HSE06 run on TiRhCuSn in F-43m finished: E_f = -0.61 eV/atom
PBEsol run on CaPbP₂O₈ in C2/c finished: volume = 13.3 Å^3/atom